{"formula": "TaPbSe2S2", "case": "sheet", "xc": "DFT (r2SCAN)", "remark": "doubtful: it includes the strain energy of another functional's geometry", "heat of formation [eV/atom]": -0.66}
{"formula": "HfTiCN", "sg": "R3m", "xc": "PET-OMat-S (machine-learned potential)", "heat of formation [eV/atom]": -1.39}
{"formula": "trigonal HgN2Si", "sg": "P3m1", "xc": "MACE-MPA-0 (machine-learned potential)", "heat of formation [eV/atom]": 0.14}
{"formula": "rhombohedral Br3Cs2HfI3", "sg": "R3m", "xc": "WC", "remark": "doubtful: it includes the strain energy of another functional's geometry", "heat of formation [eV/atom]": -1.64}
{"formula": "cubic TaV2W", "sg": "Fm-3m", "xc": "DFT (PBEsol)", "heat of formation [eV/atom]": -0.02}
{"formula": "indium(III) antimonide", "lab value": "formation enthalpy -7.44 kcal/mol (298 K)", "xc": "DFT (r2SCAN)", "heat of formation [eV/atom]": -0.24}
{"formula": "monoclinic Bi3Ga2In2Sb", "sg": "Pm", "xc": "DFT (PBE)", "remark": "doubtful: it includes the strain energy of another functional's geometry", "heat of formation [eV/atom]": 0.04}
{"formula": "monoclinic ordered In0.375Ga0.625Te0.125Se0.875", "sg": "Cm", "xc": "MACE-MPA-0+D3(BJ) (machine-learned potential)", "heat of formation [eV/atom]": -0.52}
{"formula": "rhombohedral Se2SnZn", "sg": "R-3m", "xc": "DFT (PBE)", "remark": "doubtful: it includes the strain energy of another functional's geometry", "heat of formation [eV/atom]": -0.38}
{"formula": "tetragonal Al3CuIrNi", "sg": "P4mm", "xc": "DFT (PBEsol)", "heat of formation [eV/atom]": -0.62}
{"formula": "tetragonal ClHK2", "sg": "P4/mbm", "xc": "DFT (PBE)", "heat of formation [eV/atom]": -1.00}
{"formula": "tetragonal BiO2SSc", "sg": "I4mm", "xc": "DFT (PBEsol)", "heat of formation [eV/atom]": -1.98}
{"formula": "hexagonal AlAs2B", "sg": "P-6m2", "xc": "PBE+D3(BJ)", "heat of formation [eV/atom]": 0.73}
{"formula": "monoclinic ordered Hf0.8Zr0.2S2", "sg": "C2/m", "xc": "DFT (PBEsol)", "heat of formation [eV/atom]": -1.34}
{"formula": "cubic silver(I) sulfide", "sg": "Fm-3m", "lab value": "Ag2S (orthorhombic, P21/c): formation enthalpy -0.1127 eV/atom", "xc": "MACE-MPA-0 (machine-learned potential)", "heat of formation [eV/atom]": 0.00}
{"formula": "monoclinic C9Si7", "sg": "Pm", "xc": "WC", "remark": "doubtful: it includes the strain energy of another functional's geometry", "heat of formation [eV/atom]": 0.41}